## amorphous InGaZnO4, In atom (bonded to 5 O; to 6 O without the defect; 2.42 Å from the defect) at an O vacancy (charge +2; the missing O was bonded to 1 In, 1 Ga and 2 Zn; nearest metals Ga at 2.0 Å, Zn at 2.1 Å, Zn at 2.2 Å, In at 2.4 Å and Ga at 3.5 Å)
r2SCAN meta-GGA results
remark: not checked against measurements; a learned potential made the glass; without the cell's charged background, about 0.2 eV higher per unit of positive charge; with the core hole its sign may differ
initial-state In 1s binding energy relative to the average for indium in the defect-free film: 0.16 eV
defect-induced initial-state shift in the In 1s binding energy of the same atom: 0.32 eV

## amorphous In-Ga-Zn-O (In:Ga:Zn = 10:1:1), In atom (bonded to 6 O; 3.65 Å from the defect) at an O vacancy (charge 0; the missing O was bonded to 4 In; nearest metals In at 1.9 Å, In at 2.1 Å, In at 2.3 Å, In at 2.3 Å and In at 3.4 Å)
r2SCAN meta-GGA results
remark: not checked against measurements; a learned potential made the glass; with the core hole its sign may differ
initial-state In 1s binding energy relative to the average for indium in the defect-free film: 0.09 eV
defect-induced initial-state shift in the In 1s binding energy of the same atom: -0.02 eV

## amorphous In-Ga-Zn oxide (In:Ga:Zn = 2:1:1), In atom (bonded to 6 O; 2.22 Å from the defect) at an O vacancy (charge +2; the missing O was bonded to 3 In and 1 Zn; nearest metals In at 2.2 Å, In at 2.2 Å, In at 2.4 Å, Zn at 2.9 Å and In at 3.6 Å)
r2SCAN meta-GGA results
remark: not checked against measurements; a learned potential made the glass; includes a lasting rearrangement of the glass; without the cell's charged background, about 0.2 eV higher per unit of positive charge; with the core hole its sign may differ
initial-state In 1s binding energy relative to the average for indium in the defect-free film: 0.21 eV
defect-induced initial-state shift in the In 1s binding energy of the same atom: 0.49 eV

## indium zinc oxide (amorphous, 5 In per 1 Zn), In atom (neighbours O at 2.14, 2.16, 2.17, 2.25, 2.25 and 2.29 Å; nearest metal In at 3.08 Å; 2.72 Å from the defect) at interstitial H (charge +1; as a hydroxyl; nearest metals In at 2.6 Å, In at 2.7 Å, In at 2.7 Å, In at 2.8 Å and In at 3.0 Å)
r2SCAN meta-GGA results
remark: not checked against measurements; a learned potential made the glass; without the cell's charged background, about 0.2 eV higher per unit of positive charge; with the core hole its sign may differ
initial-state In 1s binding energy relative to the average for indium in the defect-free film: 0.35 eV
defect-induced initial-state shift in the In 1s binding energy of the same atom: 0.33 eV

## indium zinc oxide (amorphous, 1 In per 1 Zn), In atom (bonded to 5 O; 3.92 Å from the defect) at an O vacancy holding one H (charge -1; as H on metal; the missing O was bonded to 2 In and 1 Zn; nearest metals In at 1.6 Å, In at 1.8 Å, Zn at 2.3 Å, In at 3.2 Å and In at 3.3 Å)
r2SCAN meta-GGA results
remark: not checked against measurements; a learned potential made the glass; the structure isn't a minimum in HSE06; it may ionize in a larger cell; metals trap two of the electrons, and in HSE06 such forms are almost never as stable as charge +1; without the cell's charged background, about 0.2 eV higher per unit of positive charge; with the core hole its sign may differ
initial-state In 1s binding energy relative to the average for indium in the defect-free film: -0.20 eV
defect-induced initial-state shift in the In 1s binding energy of the same atom: 0.04 eV

## amorphous In-Ga-Zn-O (In:Ga:Zn = 4:2:3), In atom (bonded to 5 O; 3.58 Å from the defect) at interstitial H (charge -1; as H on metal; nearest metals In at 1.9 Å, In at 1.9 Å, Zn at 3.5 Å, Zn at 3.5 Å and In at 3.6 Å)
r2SCAN meta-GGA results
remark: not checked against measurements; a learned potential made the glass; usually not the lowest form at this charge; includes a lasting rearrangement of the glass; without the cell's charged background, about 0.2 eV higher per unit of positive charge; with the core hole its sign may differ
initial-state In 1s binding energy relative to the average for indium in the defect-free film: -0.39 eV
defect-induced initial-state shift in the In 1s binding energy of the same atom: -0.04 eV

## indium gallium oxide (amorphous, 1 In per 1 Ga), In atom (with a share of the trapped electrons; neighbours O at 2.16, 2.18, 2.23 and 2.32 Å; nearest metal In at 2.94 Å; 2.05 Å from the defect) at an O vacancy (charge 0; the missing O was bonded to 4 In; nearest metals In at 1.7 Å, In at 2.1 Å, In at 2.5 Å, In at 2.6 Å and Ga at 3.8 Å)
r2SCAN meta-GGA results
remark: not checked against measurements; a learned potential made the glass; includes a lasting rearrangement of the glass; with the core hole its sign may differ
initial-state In 1s binding energy relative to the average for indium in the defect-free film: 0.24 eV
defect-induced initial-state shift in the In 1s binding energy of the same atom: 0.20 eV

## amorphous In-Ga-Zn-O (In:Ga:Zn = 3:1:2), In atom (neighbours O at 2.02, 2.09, 2.14 and 2.21 Å; H at 1.81 Å; nearest metal Zn at 3.01 Å; 1.81 Å from the defect) at an O vacancy holding two H (charge +2; as one H on metal and a hydroxyl; the missing O was bonded to 4 In; nearest metals In at 2.0 Å, In at 2.2 Å, In at 2.3 Å, In at 2.5 Å and Ga at 3.5 Å)
r2SCAN meta-GGA results
remark: not checked against measurements; a learned potential made the glass; includes a lasting rearrangement of the glass; without the cell's charged background, about 0.2 eV higher per unit of positive charge; with the core hole its sign may differ
initial-state In 1s binding energy relative to the average for indium in the defect-free film: 0.25 eV
defect-induced initial-state shift in the In 1s binding energy of the same atom: 0.46 eV

## amorphous In-Ga-Zn-O (In:Ga:Zn = 2:2:1), In atom (bonded to 6 O; 2.69 Å from the defect) at interstitial H (charge +1; as a hydroxyl; nearest metals Zn at 2.4 Å, Zn at 2.4 Å, In at 2.7 Å, In at 3.4 Å and Ga at 3.5 Å)
r2SCAN meta-GGA results
remark: not checked against measurements; a learned potential made the glass; without the cell's charged background, about 0.2 eV higher per unit of positive charge; with the core hole its sign may differ
initial-state In 1s binding energy relative to the average for indium in the defect-free film: 0.18 eV
defect-induced initial-state shift in the In 1s binding energy of the same atom: 0.17 eV

## glassy In$_2$O$_3$, In atom (bonded to 6 O; 3.89 Å from the defect) at interstitial H (charge -1; as a hydroxyl; nearest metals In at 2.7 Å, In at 2.8 Å, In at 2.9 Å, In at 3.0 Å and In at 3.1 Å)
r2SCAN meta-GGA results
remark: not checked against measurements; a learned potential made the glass; it may ionize in a larger cell; metals trap two of the electrons, and in HSE06 such forms are almost never as stable as charge +1; without the cell's charged background, about 0.2 eV higher per unit of positive charge; with the core hole its sign may differ
initial-state In 1s binding energy relative to the average for indium in the defect-free film: 0.01 eV
defect-induced initial-state shift in the In 1s binding energy of the same atom: -0.02 eV

## amorphous In-Ga-Zn-O (In:Ga:Zn = 4:1:1), In atom (bonded to 5 O; 3.93 Å from the defect) at an O vacancy holding one H (charge +1; as H on metal; the missing O was bonded to 4 In; nearest metals In at 2.0 Å, In at 2.1 Å, In at 2.2 Å, In at 2.8 Å and In at 3.7 Å)
r2SCAN meta-GGA results
remark: not checked against measurements; a learned potential made the glass; without the cell's charged background, about 0.2 eV higher per unit of positive charge; with the core hole its sign may differ
initial-state In 1s binding energy relative to the average for indium in the defect-free film: 0.52 eV
defect-induced initial-state shift in the In 1s binding energy of the same atom: -0.01 eV

## indium gallium oxide (amorphous, 3 In per 1 Ga), In atom (bonded to 6 O; 3.95 Å from the defect) at an O vacancy holding one H (charge -1; as H on metal; the missing O was bonded to 1 In and 2 Ga; nearest metals Ga at 1.8 Å, In at 2.0 Å, Ga at 2.7 Å, Ga at 3.0 Å and Ga at 3.5 Å)
r2SCAN meta-GGA results
remark: not checked against measurements; a learned potential made the glass; it may ionize in a larger cell; metals trap two of the electrons, and in HSE06 such forms are almost never as stable as charge +1; without the cell's charged background, about 0.2 eV higher per unit of positive charge; with the core hole its sign may differ
initial-state In 1s binding energy relative to the average for indium in the defect-free film: 0.12 eV
defect-induced initial-state shift in the In 1s binding energy of the same atom: 0.03 eV